Calculated properties

According to EAM (force field), CoCu [R-3m] has a shear modulus (Hill average) of 61.04 GPa, a Young's modulus (Hill average) of 159.9 GPa, an elastic constant C11 of 253.1 GPa, an elastic constant C12 of 102.7 GPa, an elastic constant C13 of 74.06 GPa and an elastic constant C33 of 256.4 GPa.
According to DFT-PBEsol, Y₂Mn₂AlSb [Amm2] has a density of states within about 0.2 eV of the Fermi level of 1.251 states/eV per atom, a spin polarisation near the Fermi level of -28.55 % and a largest spin moment on one atom of 2.792 μB.
At the DFT-PBEsol level, ordered Ge₀.₈₇₅Si₀.₁₂₅ [P3m1] shows a lattice constant a of 3.988 Å and a lattice constant c of 26.17 Å.
According to HSE03, a neutral Al vacancy (next to 1 Al and 3 S) in a sheet of ordered AlSe₀.₅S₀.₅ (36-site supercell) (remark: doubtful) has an ionization energy of 6.03 eV.
At the DFT-PBE level, the (110) surface of NaLiSe [F-43m] (13.8 Å film) (remark: doubtful: the cells may differ in a second way, such as a distortion that only some of them made, so their differences needn't come from the stated change) shows an ionization energy of 4.43 eV.
According to DFT-PBEsol, Ge₃Si₂C [Imm2] has an energy of formation of 0.34 eV/atom.
According to DFT-PBEsol, the (010) facet of ordered Hf₀.₅Ti₀.₅O₂ [Pc] (film 10.5 angstroms in thickness) has an ionization energy of 7.93 eV.
According to PET-OMat-S (machine-learned potential), CaAl₂PbSi [P3m1] has an energy of formation of -0.14 eV/atom.
According to r2SCANh, the (110) facet of zinc-blende Si₀.₅Ge₀.₅ [F-43m] (5.9 Å film with H-terminated surfaces) has a calculated band gap of 2.27 eV. As measured, Si0.5Ge0.5 (alloy, amorphous) has an optical gap of 1.43 eV (film, hydrogenated a-Si,Ge:H, about 50 at.% Ge, magnetron sputtered, Tauc plot).
According to MACE-MPA-0 (machine-learned potential), PtPdGeSi [Pmn2₁] has an energy of formation of -0.56 eV/atom.
According to DFT-r2SCAN, the (100) facet of LaCuAl₃ [I4mm] (film 8.6 angstroms in thickness) has a work function of 3.95 eV.
According to DFT-PBE, the (100) facet of TiNbGe₂Si₂ [C2] (film 6.5 angstroms in thickness) has a surface energy of 1.67 J/m2.
According to RPBE, substitutional Bi on the Sb site in In₃P₂Sb [P3m1] (substituted fraction x = 1/4) (remark: doubtful: it includes the strain energy of another functional's geometry) has a substitution energy of 0.47 eV.
At the DFT-PBEsol level, substitutional In on the Ge site in Cd₃GeS₄ [R3m] (substituted fraction x = 1/4) shows a density of states within about 0.4 eV of the Fermi level of 0.089 states/eV per atom.
According to DFT-PBE, substitutional S on the N site in rock-salt titanium mononitride [Fm-3m] (6.25% S doping) has a density of states within about 0.4 eV of the Fermi level of 0.432 states/eV per atom.
According to DFT-PBE, substitutional Ag on the Mg site (site 1 of 4) in Mg₄GeSiO₈ [Ima2] (substituted fraction x = 1/8) has a substitution energy of 6.56 eV.
According to TPSS, a neutral Y vacancy (site 2 of 2) in Y₂TaNbO₈ [C2] (24-atom cell, chemical potentials of the pure elements) (remark: doubtful: it includes the strain energy of another functional's geometry) has a defect formation energy of 15.38 eV.
According to DFT-PBE, the (10-10) facet of yuanjiangite (AuSn) (film 7.6 angstroms in thickness) has a work function of 4.17 eV.
According to DFT-PBE, Pt₂AgZn [P4/mmm] has a lattice constant a of 2.863 Å and a lattice constant c of 7.606 Å.
According to DFT-PBEsol, Rb₂SbCl₆ [Fm-3m] has a lattice constant a of 10.08 Å, a density of 3.279 g/cm³, a mean distance to the nearest neighbour of 2.744 Å and a shortest distance between two atoms of 2.509 Å. Experimentally, it has a = 10.18 Å (K2PtCl6 type).
According to PBE+D4, the (0001) facet of alpha-gallia [R-3c] (film 9.0 angstroms in thickness) has an ionization energy of 6.93 eV.
According to DFT-PBEsol, Ca substituting for K (10-fold site) in K4CdAs2 [R-3m] (1 in 16) has a calculated widest gap near the Fermi level of 0.548 eV and a calculated gap between filled and empty levels of 0.000 eV.
According to PBE+D3(BJ), an atomically thin sheet of ZrTe₂ (zirconium(IV) telluride) [P-3m1] (5-layer stack) has a cleavage energy of 0.62 J/m2.
At the revPBE+D3(BJ) level, an atomically thin sheet of Sb₂Te₃ (antimony tritelluride) [Pnma] (2-layer stack) shows an ionization energy of 4.42 eV.
According to HSE06@PBE, the (010) surface of cotunnite-type CaH2 [Pnma] (5.3 Å film) has a calculated smallest direct gap of 4.493 eV.
At the DFT-PBEsol level, the (001) facet of Cs₂Te (caesium telluride) [Pnma] (film 11.4 angstroms in thickness) shows an electron affinity of 1.29 eV. Measurements on Cs2Te (Pnma) find an electron affinity of 0.2 eV.
According to DFT-r2SCAN, neutral Li in an interstitial position in cubic dimagnesium germanide (magnesium-rich, 24 atoms/cell) (remark: doubtful: it includes the strain energy of another functional's geometry) has a defect formation energy of 0.42 eV.
According to DFT-PBE, Ba₂SrSn₃O₉ [P-3m1] (remark: doubtful) has a calculated band gap of 0.69 eV.
At the DFT-PBEsol level, the (10-11) facet of Fe₂O₃ (iron sesquioxide) [R-3c] (film 7.8 angstroms in thickness) shows a work function of 5.24 eV. Experimentally, Fe2O3 (γ, spinel type, Fd-3m) has a work function of 3.9 eV.
According to WC, ordered Ba₀.₂₅Sr₀.₇₅ [Fm-3m] has a density of states within about 0.4 eV of the Fermi level of 1.421 states/eV per atom.
According to PET-OMAD-S (machine-learned potential), the (001) surface of C54 TiGe2 [Fddd] (11.0 Å film) has a surface energy of 1.63 J/m2.
At the DFT-PBE level, the (10-10) facet of MoRe [R-3m] (film 5.6 angstroms in thickness) shows a mean distance to the nearest neighbour of 2.667 Å, a distance between the film's outermost nuclei of 4.493 Å and a shortest distance between two atoms of 2.628 Å.